Relaxed structures from a DFT study of interstitial H in amorphous In-Ge oxide (In:Ge = 5:1)

They can include metastable forms and reference structures, such as a clean host or a free molecule. Learned potentials proposed many of the starting structures, and made any amorphous part.

A periodic cell (Ge10HIn50O95, charge +1), relaxed in r2SCAN:
156
Lattice="12.6185 0 0 0 12.6185 0 0 0 12.6185" pbc="T T T"
O 11.076 2.832 0.088
O 11.184 9.609 0.177
O 2.985 12.005 0.241
O 4.769 1.269 0.269
In 4.581 8.352 0.289
O 8.725 4.638 0.384
In 7.94 6.787 0.651
O 6.687 8.444 0.831
In 7.524 10.393 0.94
O 0.406 12.261 1.05
O 6.005 11.83 1.121
In 5.041 5.098 1.172
In 11.187 7.744 1.162
In 12.423 1.736 1.264
O 3.6 6.706 1.269
In 11.214 11.299 1.391
O 11.18 5.548 1.499
In 6.289 1.23 1.789
O 1.997 1.883 1.774
O 8.41 1.875 1.897
O 1.376 5.317 2.025
O 6.006 3.372 2.07
O 9.191 11.151 2.055
O 4.488 9.168 2.224
O 6.914 5.98 2.284
O 0.281 7.825 2.338
In 2.224 12.354 2.267
In 8.001 4.015 2.367
O 9.484 7.794 2.481
Ge 12.362 5.072 2.676
O 1.818 10.31 2.762
O 3.745 4.266 2.872
O 11.34 0.702 2.958
O 12.502 3.288 2.967
In 6.133 7.902 3.099
O 7.224 9.696 3.128
O 11.623 10.115 3.187
In 9.254 0.433 3.325
In 2.855 6.32 3.375
Ge 0.643 9.119 3.411
O 4.945 1.475 3.496
In 1.994 3.147 3.459
Ge 3.441 9.703 3.531
O 7.171 0.134 3.585
In 9.296 9.656 3.588
O 3.826 11.556 3.554
Ge 4.939 3.228 3.721
O 9.202 4.611 3.874
O 4.833 6.568 3.967
O 2.349 8.274 4.005
O 11.76 5.953 4.063
In 6.01 11.091 4.098
O 1.714 0.867 4.189
In 9.649 6.569 4.282
In 12.332 1.358 4.717
O 6.284 3.806 4.692
O 8.937 1.931 4.805
O 4.802 9.419 4.752
O 9.591 11.439 4.812
O 1.619 4.918 4.863
O 7.51 7.139 4.898
O 3.498 2.798 4.981
O 0.463 9.51 5.152
In 3.635 0.574 5.257
In 6.976 1.432 5.276
O 9.67 8.437 5.349
In 11.571 10.877 5.252
In 5.976 5.772 5.535
In 9.654 3.646 5.682
O 5.381 12.132 5.766
O 11.729 3.005 5.855
In 12.478 5.598 5.981
O 7.425 9.976 6.008
O 12.061 12.6 6.215
O 10.222 5.676 6.333
Ge 7.763 8.271 6.29
O 4.103 5.568 6.43
In 2.714 3.995 6.519
O 5.522 1.965 6.62
O 2.975 10.594 6.748
O 0 7.458 6.917
In 1.419 9.012 6.945
In 4.856 9.602 6.877
In 8.867 11.221 6.884
O 7.85 0.386 6.968
O 1.418 2.341 6.996
O 6.106 7.845 7.022
O 10.786 10.265 7.16
O 3.268 8.127 7.321
In 10.709 8.141 7.326
O 6.78 5.162 7.392
Ge 12.439 2.827 7.582
O 3.51 0.267 7.653
O 9.081 3.334 7.691
In 5.777 0.126 7.788
O 12.146 4.569 7.845
Ge 3.451 6.483 7.776
O 8.657 7.902 7.785
O 1.902 5.654 7.871
In 5.925 3.406 8.031
O 0.834 10.73 8.11
O 3.749 3.496 8.302
O 5.92 10.741 8.344
Ge 2.526 11.386 8.341
In 11.762 12.009 8.302
O 11.446 1.634 8.395
In 8.867 1.456 8.616
In 9.963 5.018 8.595
In 6.569 6.702 8.83
O 9.568 12.052 8.817
In 2.606 1.772 8.868
O 6.707 1.584 9.068
O 10.911 6.915 9.121
O 4.451 6.317 9.218
In 0.312 6.034 9.394
O 3.304 10.079 9.41
O 0.821 2.861 9.468
O 1.044 8.128 9.538
O 2.004 12.534 9.657
O 8.326 5.724 9.853
H 1.1 3.673 9.965
O 5.799 3.934 10.098
O 7.044 8.28 10.13
O 10.434 9.473 10.056
In 9.113 7.84 10.207
In 3.757 4.535 10.306
O 11.275 4.459 10.313
In 6.29 10.279 10.333
Ge 2.32 9.04 10.422
O 11.878 12.314 10.418
O 9.609 1.988 10.485
In 11.725 2.097 10.624
O 3.622 2.298 10.624
O 1.722 5.145 10.686
O 5.403 12.312 10.827
In 5.689 1.776 10.911
In 9.918 11.39 10.883
In 12.122 8.805 11.058
In 7.399 4.436 11.315
O 1.208 10.03 11.386
O 3.065 7.867 11.497
O 8.006 10.709 11.526
In 1.113 12.142 11.566
O 0.866 1.677 11.924
O 4.9 10.141 11.936
O 7.237 2.458 12.089
O 12.552 6.957 12.079
O 9.693 7.091 12.15
In 10.699 4.999 12.19
O 6.207 5.909 12.221
Ge 4.717 11.93 12.441
In 9.18 1.798 12.532
O 3.516 4.343 12.479
In 2.879 2.297 12.56
In 1.92 6.165 12.578
O 10.203 12.592 12.603

A periodic cell (Ge10HIn50O95, charge +1), relaxed in HSE06:
156
Lattice="12.6185 0 0 0 12.6185 0 0 0 12.6185" pbc="T T T"
O 11.075 2.797 0.072
O 11.189 9.585 0.214
O 3.001 12.026 0.237
O 4.796 1.273 0.273
In 4.57 8.391 0.312
O 8.723 4.626 0.379
In 7.917 6.78 0.612
O 6.691 8.451 0.821
In 7.524 10.398 0.932
In 5.05 5.086 1.149
O 6.018 11.837 1.112
O 0.39 12.269 1.055
O 3.634 6.705 1.248
In 11.186 7.724 1.173
In 12.44 1.745 1.266
In 11.201 11.293 1.378
O 11.22 5.537 1.475
In 6.284 1.222 1.816
O 2.023 1.872 1.776
O 8.392 1.858 1.874
O 1.4 5.383 2.029
O 6.015 3.381 2.081
O 9.187 11.135 2.056
In 8.007 4.014 2.345
O 6.913 5.989 2.254
O 4.508 9.16 2.251
In 2.221 12.346 2.254
O 0.237 7.832 2.394
O 9.506 7.786 2.504
Ge 12.395 5.091 2.667
O 1.841 10.302 2.723
O 12.556 3.311 2.917
O 3.749 4.274 2.876
O 11.321 0.744 2.959
In 6.157 7.881 3.087
O 7.225 9.676 3.143
O 11.641 10.153 3.192
In 9.244 0.434 3.326
In 2.879 6.341 3.361
Ge 0.65 9.151 3.402
O 4.981 1.505 3.523
In 2.009 3.146 3.456
Ge 3.45 9.714 3.536
O 7.17 0.107 3.59
In 9.299 9.645 3.58
O 3.818 11.562 3.551
Ge 4.947 3.256 3.73
O 9.168 4.61 3.874
O 4.837 6.595 3.981
O 2.358 8.288 3.981
O 11.746 5.905 4.061
In 6.028 11.065 4.136
O 1.718 0.867 4.185
In 9.647 6.556 4.287
In 12.343 1.318 4.712
O 6.25 3.854 4.715
O 8.893 1.934 4.792
O 4.779 9.452 4.785
O 9.593 11.429 4.803
O 1.61 4.912 4.873
O 7.501 7.132 4.919
O 3.492 2.802 4.977
O 0.52 9.584 5.132
In 3.646 0.59 5.226
In 6.959 1.401 5.282
O 9.66 8.429 5.339
In 11.561 10.859 5.257
In 5.949 5.793 5.561
In 9.656 3.63 5.663
O 5.387 12.178 5.747
O 11.714 2.954 5.834
In 12.483 5.62 5.98
O 7.438 9.976 6.029
O 12.048 12.581 6.206
O 10.23 5.653 6.314
Ge 7.763 8.271 6.291
O 4.07 5.587 6.446
In 2.704 4.001 6.516
O 5.533 1.972 6.627
O 12.606 7.505 6.841
O 2.985 10.591 6.781
In 1.419 9.038 6.932
In 4.83 9.573 6.91
In 8.88 11.229 6.87
O 7.845 0.372 6.977
O 1.418 2.358 7.011
O 6.109 7.854 7.035
O 10.779 10.257 7.156
In 10.703 8.136 7.307
O 6.735 5.163 7.414
O 3.24 8.124 7.358
Ge 12.423 2.818 7.544
O 3.505 0.269 7.67
O 9.123 3.32 7.681
In 5.761 0.124 7.783
O 12.145 4.551 7.822
Ge 3.42 6.478 7.804
O 8.666 7.894 7.769
O 1.87 5.666 7.891
In 5.89 3.405 8.035
O 0.836 10.745 8.102
O 3.725 3.505 8.305
In 11.768 12.015 8.298
O 11.483 1.622 8.392
O 5.877 10.744 8.357
Ge 2.526 11.394 8.355
In 8.849 1.456 8.618
In 9.977 5.01 8.58
In 6.555 6.7 8.836
O 9.581 12.058 8.801
In 2.592 1.777 8.873
O 6.698 1.578 9.057
O 10.916 6.904 9.084
O 4.436 6.308 9.227
In 0.3 6.009 9.435
O 3.27 10.084 9.43
O 0.824 2.864 9.498
O 1.018 8.119 9.578
O 1.993 12.542 9.659
O 8.333 5.707 9.834
H 1.106 3.657 10.006
O 5.789 3.922 10.096
O 7.063 8.276 10.108
O 10.425 9.453 10.095
In 9.124 7.81 10.194
In 3.756 4.52 10.318
O 11.285 4.496 10.322
In 6.295 10.275 10.332
Ge 2.288 9.048 10.434
O 11.875 12.314 10.414
O 9.636 1.969 10.468
In 11.739 2.068 10.612
O 3.628 2.285 10.623
O 1.742 5.166 10.713
O 5.415 12.316 10.836
In 5.696 1.772 10.905
In 9.903 11.384 10.855
In 12.116 8.813 11.092
In 7.408 4.424 11.288
O 1.186 10.051 11.386
O 3.051 7.912 11.528
O 7.995 10.711 11.517
In 1.11 12.151 11.565
O 0.877 1.668 11.938
O 4.916 10.154 11.941
O 7.272 2.458 12.028
O 12.574 6.992 12.105
O 9.678 7.07 12.145
In 10.68 4.963 12.2
O 6.227 5.875 12.206
Ge 4.733 11.941 12.442
In 9.184 1.769 12.513
O 3.536 4.317 12.48
In 2.899 2.28 12.562
In 1.929 6.2 12.578
O 10.166 12.551 12.584

A periodic cell (Ge10HIn50O95, charge +1), relaxed in r2SCAN:
156
Lattice="12.6185 0 0 0 12.6185 0 0 0 12.6185" pbc="T T T"
O 11.092 2.822 0.1
O 11.215 9.583 0.171
O 2.995 11.986 0.235
O 4.767 1.278 0.266
In 4.611 8.378 0.283
O 8.738 4.635 0.393
In 7.969 6.811 0.642
O 6.718 8.472 0.805
In 7.536 10.418 0.962
In 5.06 5.123 1.142
O 6.014 11.85 1.086
O 0.411 12.256 1.055
In 11.219 7.724 1.17
In 12.447 1.739 1.294
O 3.635 6.734 1.27
In 11.236 11.267 1.373
O 11.222 5.519 1.521
In 6.326 1.24 1.757
O 2.054 1.826 1.822
O 8.423 1.855 1.885
O 6.039 3.427 2.014
O 1.4 5.352 2.01
O 9.235 11.125 2.051
O 4.56 9.18 2.239
In 2.239 12.308 2.247
O 6.952 6.005 2.272
In 8.02 4.024 2.374
O 0.275 7.803 2.392
O 9.515 7.776 2.489
Ge 12.414 5.05 2.699
O 1.863 10.242 2.66
O 3.75 4.231 2.855
O 11.372 0.716 2.997
O 12.598 3.263 2.977
In 6.178 7.866 3.076
O 7.259 9.651 3.141
O 11.652 10.101 3.199
In 9.286 0.423 3.316
In 2.856 6.273 3.382
Ge 0.68 9.119 3.418
Ge 3.461 9.646 3.517
O 7.235 12.575 3.53
O 5.25 1.557 3.575
In 2.09 3.039 3.551
In 9.332 9.643 3.583
O 3.787 11.508 3.612
Ge 5.025 3.301 3.707
O 9.243 4.595 3.86
O 4.829 6.579 3.947
O 2.369 8.245 3.993
O 11.765 5.912 4.076
O 1.739 0.811 4.246
In 6.073 11.007 4.207
In 9.654 6.555 4.294
O 6.334 3.945 4.673
In 12.343 1.419 4.764
O 8.851 1.919 4.773
O 1.619 4.879 4.834
O 4.778 9.422 4.81
O 9.625 11.442 4.822
O 7.495 7.146 4.912
O 3.667 2.838 5.047
In 6.901 1.308 5.149
O 0.634 9.684 5.132
In 11.609 10.9 5.235
O 9.639 8.445 5.358
In 3.294 12.586 5.476
In 5.924 5.834 5.569
In 9.58 3.62 5.687
O 11.661 3.053 5.849
O 5.367 12.234 5.769
In 12.437 5.536 5.994
O 7.407 10.006 6
H 4.774 2.345 6.101
O 12.193 12.584 6.207
O 10.158 5.677 6.335
Ge 7.764 8.293 6.28
O 4.027 5.65 6.423
In 2.687 4.018 6.521
O 5.59 2.101 6.619
O 12.55 7.501 6.728
O 2.986 10.731 6.718
O 7.794 0.396 6.942
O 1.367 2.364 6.85
In 4.814 9.565 6.938
In 8.873 11.24 6.87
O 6.099 7.873 7.033
In 1.321 9.018 7.003
O 10.819 10.282 7.145
In 10.691 8.142 7.33
O 3.191 8.176 7.317
O 6.729 5.245 7.427
Ge 12.415 2.781 7.637
O 3.515 0.319 7.719
O 8.911 3.387 7.692
In 5.784 0.123 7.821
O 12.07 4.555 7.85
Ge 3.371 6.519 7.793
O 8.641 7.963 7.794
O 1.834 5.664 7.875
In 6 3.488 8.128
O 0.857 10.761 8.142
O 11.209 1.596 8.198
O 3.768 3.497 8.279
In 11.737 12.045 8.274
O 5.888 10.736 8.353
Ge 2.532 11.414 8.421
In 8.914 1.474 8.579
In 9.923 5.038 8.56
O 9.513 12.029 8.807
In 2.513 1.837 8.901
In 6.525 6.756 8.871
O 6.677 1.621 9.037
O 10.917 6.912 9.11
O 4.397 6.356 9.215
O 0.655 2.705 9.282
O 3.31 10.05 9.367
In 0.28 5.838 9.486
O 1.047 8.101 9.497
O 2.071 12.542 9.734
O 8.306 5.738 9.849
O 10.432 9.476 10.048
O 5.771 3.967 10.161
In 9.124 7.83 10.204
O 7.055 8.309 10.151
In 3.705 4.539 10.312
O 11.255 4.48 10.331
In 6.327 10.307 10.346
Ge 2.3 9.027 10.399
O 11.883 12.356 10.379
O 9.643 1.989 10.473
In 11.761 2.143 10.623
O 3.595 2.319 10.625
O 1.783 5.252 10.765
O 5.406 12.336 10.801
In 5.665 1.802 10.91
In 9.93 11.399 10.867
In 12.118 8.77 11.027
In 7.413 4.447 11.337
O 1.183 10.042 11.327
O 3.065 7.921 11.519
O 8.022 10.746 11.54
In 1.098 12.151 11.577
O 4.91 10.161 11.915
O 0.889 1.693 11.954
O 7.257 2.444 12.059
O 12.55 6.968 12.098
O 9.715 7.083 12.144
In 10.71 4.985 12.226
O 6.239 5.952 12.21
Ge 4.723 11.944 12.42
In 9.202 1.783 12.515
O 3.555 4.334 12.495
In 2.881 2.325 12.586
In 1.933 6.225 12.617
O 10.231 12.578 12.599

A periodic cell (Ge10HIn50O95, charge +1), relaxed in HSE06:
156
Lattice="12.6185 0 0 0 12.6185 0 0 0 12.6185" pbc="T T T"
O 11.083 2.784 0.091
O 11.218 9.56 0.212
O 3.011 12.01 0.23
O 4.795 1.284 0.264
In 4.596 8.418 0.307
O 8.731 4.62 0.385
In 7.941 6.806 0.6
O 6.719 8.48 0.796
In 7.535 10.423 0.956
In 5.059 5.111 1.111
O 6.029 11.86 1.079
O 0.39 12.267 1.059
O 3.668 6.734 1.241
In 11.223 7.701 1.179
In 12.458 1.75 1.302
In 11.221 11.264 1.359
O 11.266 5.503 1.493
In 6.317 1.233 1.785
O 2.081 1.802 1.829
O 8.4 1.836 1.868
O 6.044 3.441 2.013
O 1.423 5.426 2.008
O 9.227 11.116 2.054
O 6.953 6.017 2.24
In 2.229 12.294 2.235
O 4.575 9.178 2.261
In 8.019 4.029 2.352
O 0.221 7.801 2.461
O 9.545 7.765 2.512
O 1.867 10.227 2.623
Ge 12.453 5.067 2.687
O 3.754 4.24 2.847
O 0.045 3.287 2.928
O 11.354 0.767 3.007
In 6.194 7.849 3.065
O 7.272 9.625 3.156
O 11.667 10.141 3.204
In 9.276 0.424 3.323
In 2.879 6.288 3.376
Ge 0.684 9.141 3.411
Ge 3.47 9.66 3.521
O 5.285 1.596 3.593
In 2.114 3.024 3.553
In 9.35 9.629 3.568
O 3.735 11.509 3.622
O 7.232 12.557 3.561
Ge 5.032 3.334 3.709
O 9.204 4.593 3.862
O 4.832 6.607 3.963
O 2.381 8.261 3.975
O 11.75 5.855 4.071
O 1.744 0.827 4.273
In 9.656 6.54 4.293
In 6.145 10.966 4.288
O 6.314 3.992 4.68
In 12.35 1.391 4.773
O 8.834 1.918 4.772
O 1.619 4.887 4.839
O 4.768 9.458 4.835
O 9.63 11.429 4.815
O 7.488 7.139 4.928
O 3.676 2.881 5.037
O 0.648 9.696 5.123
In 6.896 1.306 5.156
In 11.604 10.879 5.242
O 9.627 8.436 5.349
In 3.283 12.538 5.484
In 5.909 5.85 5.589
In 9.606 3.609 5.666
O 11.673 3.024 5.841
O 5.357 12.24 5.769
In 12.443 5.549 5.988
O 7.425 10.007 6.023
H 4.773 2.35 6.073
O 12.183 12.559 6.2
O 10.178 5.668 6.316
Ge 7.771 8.289 6.278
O 4.013 5.666 6.442
In 2.681 4.032 6.515
O 5.578 2.108 6.603
O 12.551 7.517 6.708
O 2.983 10.723 6.735
O 7.792 0.383 6.945
O 1.377 2.384 6.88
In 8.894 11.25 6.857
O 6.106 7.883 7.042
In 1.32 9.029 6.991
In 4.792 9.543 6.963
O 10.813 10.267 7.143
In 10.687 8.127 7.307
O 6.689 5.232 7.447
O 3.172 8.175 7.354
Ge 12.415 2.781 7.636
O 3.497 0.309 7.721
O 8.97 3.383 7.675
In 5.778 0.114 7.81
O 12.078 4.552 7.838
Ge 3.361 6.517 7.819
O 8.651 7.949 7.777
O 1.826 5.674 7.893
In 5.937 3.484 8.128
O 0.855 10.767 8.127
O 11.223 1.582 8.179
O 3.738 3.505 8.284
In 11.743 12.049 8.273
O 5.848 10.736 8.366
Ge 2.522 11.419 8.428
In 8.919 1.48 8.568
In 9.94 5.032 8.551
O 9.525 12.034 8.789
In 2.498 1.84 8.9
In 6.522 6.75 8.87
O 6.658 1.623 9.01
O 10.912 6.902 9.083
O 4.396 6.348 9.226
O 0.636 2.696 9.292
O 3.276 10.063 9.383
In 0.278 5.834 9.496
O 1.024 8.113 9.537
O 2.045 12.551 9.724
O 8.312 5.72 9.834
O 7.077 8.303 10.126
O 10.424 9.462 10.091
O 5.754 3.951 10.16
In 9.138 7.805 10.194
In 3.696 4.524 10.325
O 11.261 4.501 10.344
In 6.329 10.298 10.346
Ge 2.273 9.048 10.414
O 11.876 12.356 10.376
O 9.66 1.963 10.459
In 11.762 2.121 10.625
O 3.591 2.303 10.621
O 1.797 5.287 10.772
In 9.91 11.397 10.84
O 5.416 12.34 10.808
In 5.668 1.798 10.898
In 12.115 8.792 11.064
In 7.418 4.433 11.307
O 1.166 10.073 11.334
O 3.052 7.971 11.545
O 8.008 10.748 11.532
In 1.092 12.169 11.575
O 4.925 10.175 11.921
O 0.895 1.693 11.97
O 7.287 2.444 11.994
O 12.575 7.016 12.127
O 9.7 7.061 12.142
In 10.686 4.947 12.235
O 6.255 5.918 12.192
Ge 4.739 11.958 12.42
In 9.196 1.753 12.5
O 3.56 4.304 12.49
In 2.897 2.302 12.589
In 1.937 6.266 12.611
O 10.191 12.541 12.579

A periodic cell (Ge10HIn50O95, charge +1), relaxed in r2SCAN:
156
Lattice="12.6185 0 0 0 12.6185 0 0 0 12.6185" pbc="T T T"
In 1.913 6.226 0.013
O 11.046 2.812 0.094
O 10.333 12.617 0.123
O 4.808 1.315 0.242
In 4.649 8.335 0.257
O 11.267 9.579 0.261
O 3.018 12.04 0.259
O 8.67 4.701 0.467
In 8 6.836 0.747
O 6.733 8.487 0.798
In 7.555 10.424 0.933
O 6.005 11.835 1.116
O 0.455 12.253 1.081
In 5.006 5.13 1.17
In 11.23 7.708 1.161
In 12.401 1.7 1.275
O 3.602 6.745 1.296
In 11.271 11.267 1.449
O 11.217 5.523 1.451
In 6.276 1.215 1.805
O 2.03 1.879 1.784
O 8.374 1.871 1.918
O 5.966 3.378 2.01
O 1.391 5.308 2.019
O 9.21 11.134 2.075
O 4.501 9.178 2.2
O 6.876 6.013 2.322
In 2.247 12.361 2.292
In 7.94 4.023 2.406
O 0.282 7.766 2.404
O 9.443 7.752 2.407
Ge 12.377 5.039 2.648
O 1.816 10.304 2.803
O 12.508 3.266 2.945
O 3.732 4.256 2.858
O 11.369 0.698 3.018
In 6.1 7.933 3.123
O 7.217 9.707 3.127
O 11.668 10.094 3.209
In 9.28 0.413 3.33
O 4.901 1.445 3.443
In 2.851 6.296 3.407
Ge 0.664 9.079 3.448
In 1.988 3.109 3.479
Ge 3.451 9.697 3.517
O 7.176 0.151 3.626
In 9.287 9.628 3.586
O 3.835 11.548 3.558
Ge 4.92 3.191 3.682
O 9.108 4.627 3.943
O 11.731 5.864 4.047
O 4.836 6.558 3.984
O 2.378 8.26 3.996
In 6.012 11.107 4.114
O 1.71 0.886 4.22
In 9.651 6.568 4.253
O 6.323 3.749 4.604
O 4.811 9.413 4.749
In 12.322 1.38 4.809
O 9.016 1.915 4.822
O 9.599 11.419 4.813
O 1.639 4.892 4.853
O 3.534 2.785 4.977
O 7.506 7.19 4.959
O 9.934 8.41 5.185
O 0.45 9.405 5.202
In 3.606 0.554 5.296
In 7.046 1.467 5.292
In 11.571 10.81 5.253
In 6.029 5.694 5.466
In 9.677 3.644 5.715
O 5.322 12.074 5.811
O 11.761 3.089 5.904
In 12.452 5.465 5.947
O 7.453 9.96 5.963
O 12.083 12.536 6.216
O 4.165 5.53 6.386
O 10.215 5.699 6.36
Ge 7.58 8.274 6.38
In 2.752 3.966 6.521
O 5.567 1.99 6.602
O 2.914 10.647 6.752
In 4.788 9.699 6.878
In 8.889 11.184 6.865
O 7.849 0.36 6.953
O 1.406 2.362 6.981
O 0.037 7.335 7.022
In 1.378 9.033 7.027
O 5.992 7.911 7.124
In 10.674 8.037 7.188
O 3.247 8.141 7.242
O 10.813 10.172 7.151
O 6.781 5.221 7.379
O 3.491 0.321 7.67
O 8.958 3.346 7.694
Ge 3.524 6.508 7.683
O 8.634 7.918 7.736
In 5.783 0.162 7.789
Ge 12.484 2.845 7.763
O 1.998 5.64 7.811
O 12.116 4.611 7.909
In 5.997 3.424 8.031
O 0.842 10.765 8.183
O 11.302 1.639 8.318
O 3.789 3.482 8.304
O 5.937 10.775 8.334
In 11.739 11.986 8.286
Ge 2.534 11.433 8.37
In 8.914 1.427 8.575
In 9.896 5.028 8.604
O 9.591 11.987 8.722
In 2.542 1.816 8.921
In 6.553 6.728 8.887
O 6.731 1.61 9.061
In 0.358 6.267 9.059
O 10.873 6.925 9.125
O 4.434 6.346 9.191
O 0.717 2.813 9.434
O 3.345 10.079 9.372
O 1.093 8.224 9.5
O 2.109 12.537 9.74
O 8.278 5.799 9.862
O 5.822 3.991 10.094
O 7.084 8.349 10.126
In 9.154 7.909 10.23
O 10.44 9.569 10.164
O 10.817 4.154 10.33
In 3.777 4.551 10.251
In 6.33 10.338 10.327
H 1.184 4.275 10.378
Ge 2.384 9.072 10.435
O 11.941 12.318 10.405
O 9.618 1.373 10.55
O 1.575 5.177 10.535
In 11.697 2.038 10.617
O 3.634 2.361 10.643
O 5.417 12.345 10.82
In 5.725 1.812 10.908
In 9.909 11.607 10.88
In 12.15 8.886 11.095
In 7.382 4.538 11.354
O 1.284 10.041 11.422
O 3.103 7.837 11.465
O 8.021 10.843 11.535
In 1.142 12.16 11.599
O 4.895 10.151 11.905
O 0.87 1.698 11.953
O 7.327 2.533 12.002
O 0.01 7.025 12.095
O 9.725 7.063 12.137
In 10.618 4.952 12.183
O 6.162 5.993 12.253
O 3.396 4.46 12.406
Ge 4.731 11.94 12.426
In 9.184 1.761 12.572
In 2.881 2.32 12.571

A periodic cell (Ge10HIn50O95, charge +1), relaxed in HSE06:
156
Lattice="12.6185 0 0 0 12.6185 0 0 0 12.6185" pbc="T T T"
In 1.937 6.257 0.006
O 11.029 2.763 0.094
O 10.275 12.557 0.1
O 4.82 1.32 0.24
In 4.634 8.389 0.288
O 11.266 9.566 0.29
O 3.027 12.05 0.253
O 8.66 4.688 0.484
In 7.987 6.832 0.735
O 6.734 8.497 0.794
In 7.556 10.431 0.921
In 5.016 5.135 1.148
O 6.019 11.846 1.098
O 0.436 12.269 1.084
In 11.23 7.692 1.159
In 12.417 1.716 1.284
O 3.643 6.757 1.278
O 11.274 5.516 1.411
In 11.256 11.265 1.44
In 6.27 1.212 1.818
O 2.063 1.869 1.783
O 8.355 1.853 1.904
O 5.968 3.391 2.007
O 1.423 5.385 2.02
O 9.2 11.111 2.081
O 4.514 9.184 2.237
O 6.865 6.025 2.309
In 2.242 12.354 2.275
In 7.934 4.018 2.407
O 9.445 7.732 2.404
O 0.223 7.778 2.461
Ge 12.419 5.065 2.628
O 1.827 10.307 2.795
O 12.57 3.295 2.885
O 3.736 4.269 2.858
O 11.347 0.749 3.026
In 6.112 7.917 3.118
O 7.211 9.686 3.152
O 11.69 10.142 3.216
In 9.268 0.413 3.341
In 2.875 6.313 3.406
Ge 0.662 9.104 3.449
O 4.928 1.477 3.453
In 2.005 3.104 3.478
Ge 3.451 9.711 3.534
O 7.174 0.124 3.62
In 9.281 9.612 3.578
O 3.824 11.561 3.558
Ge 4.93 3.219 3.678
O 9.091 4.621 3.943
O 11.723 5.818 4.033
O 4.837 6.59 4.01
O 2.379 8.271 3.975
In 6.017 11.087 4.138
O 1.71 0.901 4.218
In 9.659 6.552 4.244
O 6.302 3.791 4.604
In 12.329 1.353 4.818
O 8.963 1.916 4.819
O 4.782 9.454 4.791
O 9.592 11.405 4.808
O 1.636 4.888 4.856
O 3.538 2.795 4.97
O 7.501 7.184 4.982
O 9.96 8.393 5.151
O 0.472 9.43 5.2
In 3.617 0.578 5.26
In 7.019 1.415 5.3
In 11.554 10.785 5.261
In 6.018 5.7 5.485
In 9.681 3.625 5.703
O 5.351 12.162 5.773
O 11.757 3.059 5.892
In 12.446 5.46 5.933
O 7.461 9.951 5.994
O 12.066 12.512 6.206
O 10.232 5.683 6.336
O 4.152 5.54 6.395
Ge 7.566 8.267 6.393
In 2.748 3.971 6.516
O 5.585 2.01 6.612
O 2.924 10.637 6.777
In 4.76 9.66 6.921
In 8.902 11.181 6.859
O 7.847 0.34 6.971
O 1.41 2.377 6.99
O 0.036 7.339 7.008
In 1.373 9.045 7.025
O 5.989 7.909 7.147
O 10.799 10.146 7.145
In 10.666 8.013 7.16
O 3.225 8.13 7.284
O 6.75 5.215 7.398
O 3.486 0.32 7.672
O 9.003 3.336 7.691
Ge 3.518 6.496 7.702
O 8.642 7.893 7.714
In 5.767 0.165 7.784
Ge 12.488 2.843 7.762
O 1.996 5.638 7.817
O 12.124 4.603 7.892
In 5.973 3.424 8.044
O 0.842 10.781 8.164
O 11.32 1.629 8.308
O 3.773 3.487 8.306
O 5.889 10.782 8.343
In 11.747 12 8.282
Ge 2.532 11.441 8.373
In 8.905 1.42 8.574
In 9.914 5.005 8.614
O 9.612 11.984 8.709
In 2.536 1.82 8.92
In 6.556 6.715 8.899
In 0.36 6.28 9.036
O 6.721 1.606 9.054
O 10.869 6.901 9.1
O 4.436 6.329 9.199
O 0.708 2.806 9.434
O 3.317 10.091 9.386
O 1.078 8.229 9.521
O 2.093 12.549 9.73
O 8.281 5.773 9.856
O 5.811 3.975 10.104
O 7.111 8.348 10.096
In 9.169 7.877 10.228
O 10.438 9.541 10.2
O 10.822 4.149 10.349
In 3.772 4.537 10.252
In 6.334 10.331 10.322
H 1.179 4.301 10.385
Ge 2.361 9.086 10.442
O 11.937 12.322 10.404
O 9.623 1.37 10.534
O 1.572 5.197 10.527
In 11.693 2.03 10.608
O 3.631 2.357 10.643
O 5.422 12.352 10.823
In 5.73 1.809 10.903
In 9.902 11.586 10.854
In 12.154 8.902 11.128
In 7.39 4.518 11.346
O 1.269 10.07 11.415
O 3.102 7.884 11.485
O 8.01 10.838 11.52
In 1.136 12.181 11.593
O 4.911 10.168 11.906
O 0.875 1.703 11.966
O 7.352 2.522 11.963
O 9.715 7.033 12.137
O 0.06 7.086 12.129
In 10.582 4.899 12.206
O 6.2 5.962 12.249
O 3.394 4.465 12.398
Ge 4.741 11.955 12.421
In 9.177 1.716 12.563
In 2.891 2.319 12.569
